Computed values

DFT-LDA run on Ga2 In3 P2 Sb3 (C2) (remark: doubtful: it includes the strain energy of another functional's geometry) finished: E_form = -0.15 eV atom⁻¹
rVV10 run on C6H7FO3 (P1) finished: E_form = -0.40 eV atom⁻¹
DFT-LDA run on SrY2F8 (P4/mmm) (remark: doubtful: it includes the strain energy of another functional's geometry) finished: E_form = -4.32 eV atom⁻¹
hybrid DFT (HSE06) run on tetrataenite (FeNi) (remark: doubtful: it includes the strain energy of another functional's geometry) finished: E_form = -0.15 eV atom⁻¹
mBEEF run on zinc aluminum telluride (ZnAl2Te4) (P-42m) finished: E_form = -0.56 eV atom⁻¹
PET-MAD-S 1.6 (machine-learned potential) run on Ag4 Fr3 Rb1 (Pmmm) finished: E_form = 0.18 eV atom⁻¹
hybrid DFT (HSE06) run on Sr2AgAuBi2 (P-4m2) finished: E_form = -0.70 eV atom⁻¹
PET-OMat-S (machine-learned potential) run on MnCu2NiTe4 (P-42m) finished: E_form = -0.13 eV atom⁻¹